First-principles data

When Bi adsorbed on free-standing single-layer GaS is calculated with rev-vdW-DF2 (remark: such values missed their lab check), the ε(2+/+) − Ev is -0.67 eV, the Ec − ε(2+/+) is 3.10 eV, the ε(+2/+1) vs. vacuum is -7.12 eV, the ε(+/0) − Ev is 1.06 eV, the Ec − ε(+/0) is 1.37 eV and the ε(+1/0) vs. vacuum is -5.39 eV. When Ge in place of one Ni atom in the top plane of the Ni-terminated δ-Ni2Si(100) surface (axes b < a < c) is calculated with BEEF-vdW on rescaled rev-vdW-DF2 geometries (remark: the same calculation in rev-vdW-DF2 missed its lab check on pure metals), the segregation energy relative to the equivalent site 4.4 Å below the surface (negative if this site is favored) is -2.54 eV. When the O atom (of those within 4 Å) whose 1s level changes most at an O vacancy (charge 0) in In-Ga-O in the amorphous phase (In:Ga at. ratio 3:1) is calculated with r²SCAN with half a core hole (remark: such values missed their lab check; a learned potential made the glass; some sites may ionize in a larger cell; some sites aren't minima in HSE06; some sites include a lasting rearrangement of the glass), the shift of the intensity-weighted mean energy of the oxygen K-edge absorption from the same atom's defect-free value, averaged across 14 sites is -0.09 eV, the O K-edge XAS center-of-mass shift relative to the same atom with no defect (bottom of the range over 14 sites) is -0.43 eV, the O K-edge XANES centroid shift vs. the same atom without the defect (max of 14 sites) is 0.39 eV, the 1σ dispersion of the change in X-ray absorption centroid position at the oxygen K edge over 14 sites is 0.22 eV, the ⟨ΔE_centroid⟩ (O K-edge XAS, same atom with defect minus without, mean over the 5 sites bonded to 2 In and 1 Ga) is -0.02 eV and the shift of the centroid of the O K-edge absorption (relative to the same atom without the defect, mean over the 4 sites where it's bonded to 3 In) is -0.08 eV. When nitrogen at the oxygen position (N(O)) in InGaZnO4 (indium gallium zinc oxide) (P2/m) (Ga and Zn ordered in rows, charge +1, spin 1, on the O site with 2 Ga and 2 Zn at a mean 1.99 Å, about Cs symmetry, nucleus: Ga with 4 O at 1.84 to 1.88 Å, 2.67 Å from the atom with the most spin) is calculated with r²SCAN on HSE06 geometries (remark: this charge is never the stable one; the isotropic part lacks core polarization; in a test radical the isotropic part was over 25% off the all-electron value), the gallium-69 contact hyperfine constant is -32.5 MHz and the anisotropic part (A∥ − a_iso)/2 of the ⁶⁹Ga hyperfine interaction is 0.61 MHz. When the SnSe2/In2S3 heterobilayer with polar α-In2Se3-type In2S3 (1×1 on 1×1 cells, the polar layer strained to fit, the polar layer's dipole towards SnSe2, which lies on its fourfold side) is calculated with rev-vdW-DF2 (remark: not checked against measurements), the VBM energy difference ΔE_VBM (SnSe2 minus polar layer) is -0.449 eV, the energy of the highest SnSe2 valence state with respect to the vacuum underneath the polar layer is -7.573 eV and the E_CBM(SnSe2) − E_vac(below the polar layer) is -6.850 eV. We ran harmonic transition-state theory on optB88-vdW//rev-vdW-DF2 on the reaction Rh(hfac)(CO)2* → Rh(CF3C(O)CC(CF3)O)(CO)2* + H* on Rh(211) (hfac: hexafluoroacetylacetonate) (remark: the same calculation in rev-vdW-DF2 missed its lab check on barriers) and found that its log10(kf/s⁻¹) at 200 °C is -0.1, its log10(kf/s⁻¹) at 300 °C is 2.2, its log10(kf/s⁻¹) at 400 °C is 3.8, its 300 °C reverse rate constant per site at unit coverages, log10(k/s⁻¹) is 0.6 and its log10 of the reactive uptake coefficient per gas-surface collision at T = 300 °C is 0.0. We ran r²SCAN+rVV10 on the reaction Si-O + H2 → Si-H + H-O of one molecule with one Si-O bond in porous organosilicate glass (SiCOH) with two methyl groups to three Si (modelled as Si27C18O45H54) (at one 1.61 Å bond picked as typical, with the attacked Si bonded to 4 O, and the leaving O to 2 Si at an angle of 143° to the bond) (remark: not checked against measurements; the glass is a bond-switching model) and found that its pre-reactive complex energy relative to the separated reactants (free molecule and empty glass) is -0.06 eV. When the second transition state in the aqueous cleavage of the Si-O bond of Si(CH3)2F-OSiH3 (a cluster model of a low-k organosilicate) by HF2⁻ (3 further explicit waters, etchant at 1 mol/L, associative path; at this point: Si-O breaks and H transfer) is calculated with ωB97M-V/SMD//B3LYP-D4, the Wiberg index of the scissile Si–O bond to the leaving group is 0.33, the intrinsic atomic orbital (IAO) charge on the Si center is 1.76 e and the q_IAO(leaving O) is -0.92 e.